Formula; Space group; Case; Method; Surface energy [J/m2]
tetragonal KCdSb; #129; (100) surface plane, 14.4 Å thick layer; DFT-PBEsol; 0.36